C₁₂H₁₆N₄Na (C2/c, monoclinic)
functional: r2SCAN+rVV10
volume per atom: 9.2 A^3/atom

PtSi₃P₂ (P1, triclinic), electron carriers
functional: r2SCAN + SOC
remark: The undoped crystal's own electrons and holes change the coefficient by 10 μV/K or more up to 10¹⁸ per cm³ at 900 K, and the second set's often at heavier doping and lower temperature too. Those values hang on the gap, and on giving electrons and holes the same relaxation time. r2SCAN usually makes a gap too narrow. HSE06 gives these bands a gap of 1.00 eV
maximum S²σ/τ at 600 K for abs(S) ≥ 100 μV/K: 43 ×10¹⁰ W/(m K² s)

6R-CaGe2 (R-3m)
functional: r2SCAN + SOC
remark: The undoped crystal's own electrons and holes change the coefficient by 10 μV/K or more up to 10²⁰ per cm³ at 300 K, up to 10²⁰ at 600 K and up to 10²⁰ at 900 K, and the second set's often at heavier doping and lower temperature too. Those values, of which some even have their sign reversed, hang on the overlap, and on giving electrons and holes the same relaxation time. r2SCAN can close a real gap. HSE06 gives these bands no gap
undoped c-axis Seebeck coefficient at 600 K: -1 μV/K
undoped c-axis Seebeck coefficient at 900 K: 5 μV/K

a-Ti₀.₈Ta₀.₂O₂.₁ in contact with 4H-SiC
functional: r2SCAN with hybrid band edges
remark: a learned potential made the glass; this method failed a lab check: barrier for electrons
conduction-band edge of Ti₀.₈Ta₀.₂O₂.₁ above that of 4H-SiC: -0.105 eV